Q: What does LDA give for a parallel-stacked WGe₂N₄ bilayer on the sliding path from AbBcBbA BcCaCcB to AbBcBbA CaAbAaC stacking (sites labeled bottom to top, uppercase for anions and lowercase for cations) (remark: the same calculation in r2SCAN+rVV10 missed its lab check)?
A: The Frenkel–Kontorova width of a shear-type domain wall is 6.44 nm.